Calculated properties

4H-CSi (space group P6₃mc), Hᵢ-Oᵢ complex, ground-state configuration in each charge state | DFT-HSE06 (remark: not checked against measurements) | minimum eigenvalue of the elastic dipole tensor P(q = -1), electron chemical potential at the VBM (positive for a defect that expands the host): 9.4 eV | intermediate principal value of the elastic dipole tensor (positive = expansive) for charge state -1, Fermi level at the VBM: 13.2 eV | highest elastic dipole principal value for the defect with charge -1, Fermi level at the top of the valence band (expansion positive): 31.9 eV
Si, In_Si-Vac_Si complex, ground-state configuration in each charge state | DFT-r2SCAN | minimum eigenvalue of the elastic dipole tensor P(q = +1), electron chemical potential at the VBM (positive for a defect that expands the host): -14.3 eV | intermediate principal value of the elastic dipole tensor (positive = expansive) for charge state +1, Fermi level at the VBM: -2.9 eV | highest elastic dipole principal value for the defect with charge +1, Fermi level at the top of the valence band (expansion positive): -2.9 eV
polar orthorhombic HfO₂ (space group Pca2₁), Cuᵢ defect, in the lowest-energy configuration along its migration path | DFT-HSE06 (remark: not checked against measurements) | minimum eigenvalue of the elastic dipole tensor P(q = +1), electron chemical potential at the VBM (positive for a defect that expands the host): 10.5 eV | intermediate principal value of the elastic dipole tensor (positive = expansive) for charge state +1, Fermi level at the VBM: 11.0 eV | highest elastic dipole principal value for the defect with charge +1, Fermi level at the top of the valence band (expansion positive): 16.8 eV
wurtzite AlN (space group P63mc), Ge on Al's site next to a vacancy of Al, in its lowest form at each charge | DD-r2SCAN (remark: not checked against measurements) | lowest principal value of the force dipole tensor at defect charge q = 0 (positive when it dilates the crystal): 3.6 eV | intermediate eigenvalue of the elastic dipole tensor in charge state 0 (positive for lattice expansion): 4.6 eV | largest eigenvalue of the defect force-dipole tensor at charge 0 (positive when the defect expands the lattice): 7.6 eV